Computed values

- GaAl3P4 (P-43m), K on Ga's site, an ordered alloy: hybrid DFT (HSE06) nearest-neighbour distance d_NN of K (neighbour: P), charge -2 2.81 Å, off-center distance of the K dopant, charge state -2 0.34 Å